First-principles data

formula, space group, case, method, remark, E_vac − EF [eV]
La6In2Sb, -, "(10-10) film, about 8 Å thick (on the ordered crystal's own axes)", vdW-DF3-opt2, -, 3.37
MgHf2Ir3, P4/mmm, "(110) surface, 8.9 Å film", DFT (r2SCAN), -, 4.45
Cu2RhMg3, -, "(110) thin film, thickness of about 9 Å, with substitution of the outermost Mg by Zn", DFT (r2SCAN), -, 4.50
(010) monoclinic Au3InSbBi surface, "P2_1/m, #11", 4.1-Å-thick slab, hybrid DFT (HSE06), -, 4.39
(101) tetragonal ZnMgSr surface, "P4/nmm, #129", 7.9-Å-thick slab, hybrid DFT (HSE06), -, 3.33
Ti4NiBi2, I4/mcm, "(101) surface, 10.8 Å film", DFT-PBEsol, -, 3.81
(10-10) trigonal Ca7Ba2 surface, "P-31m, #162", 11.9-Å-thick slab, DFT-PBEsol, -, 2.59
AuCu2Sn4, -, "(0001) film, about 9 Å thick (on the ordered crystal's own axes)", DFT-PBEsol, -, 4.36
Mn3Sb, -, "(111) film, about 9 Å thick, with Rh for the outermost Mn", DFT (r2SCAN), doubtful, 4.56
AuPt4, -, "(101) thin film, ≈10-Å-thick layer, film plane {531} in the underlying cubic frame, outermost Pt exchanged for Pd", DFT-PBEsol, -, 4.96
(010) orthorhombic Al2AgSrSi surface, "Imm2, #44", 8.8-Å-thick slab, DFT (r2SCAN), -, 3.67
(100) tetragonal InAu3Sb2 surface, "I4/mmm, #139", 7.9-Å-thick slab, DFT (r2SCAN), -, 4.70
(101) tetragonal Al3Ru2 surface, "I4/mmm, #139", 9.0-Å-thick slab, mTASK, -, 3.20
(100) tetragonal CrW8 surface, "I4/mmm, #139", 9.4-Å-thick slab, DFT (r2SCAN), -, 4.25
(10-10) hexagonal In3PdCa3Ge2 surface, "P-62m, #189", 18.9-Å-thick slab, GAM, -, 3.06
(11-20) rhombohedral Zn2IrSr surface, "R-3m, #166", 4.3-Å-thick slab, MS-B86bl, -, 2.91